Computed values

According to RPBE//rev-vdW-DF2, MoO₂Br₂* on CH₃-precovered Mo(321), 7.2 CH₃ nm⁻² (slab area 1.11 × 10⁻¹⁴ cm² per cell) (remark: the same calculation in rev-vdW-DF2 missed its lab check on clean surfaces; the layer rearranges into a higher form than its reference, and a lower one may exist; the search may have missed a lower arrangement of the layer) has a ΔE_ads (negative for stable adsorption) of -0.74 eV.

According to r2SCAN meta-GGA, a Ge substitutional on Ti in Pb₂ZrTiO₆ [R3m] (remark: this charge state isn't settled) has a shortest Ge–O separation, defect charge +2 of 1.87 Å and a displacement of Ge from the lattice site in charge state +2 of 0.17 Å.

According to r2SCAN + one-dimensional multiphonon theory with HSE06 coupling, interstitial O in cubic Y2O3 [Ia-3] (net spin 1 μB at charge +1 and 0 μB at charge 0) (remark: the host also self-traps holes; from an extrapolated curve; such values missed their lab check badly, and real capture can be far faster) has a σp(T = 300 K) for direct multiphonon capture of a hole at a defect of charge 0 of 6.7e-18 cm².

According to HSE06 on r2SCAN geometries, a Ga atom (bonded to 5 O at 1.87 to 2.04 Å) in amorphous In-Ga-O with In:Ga = 2:1 (pristine, quenched model 4) (remark: such values missed their lab check; a learned potential made the glass) has a ⁷¹Ga quadrupolar coupling constant C_Q of 15.1 MHz.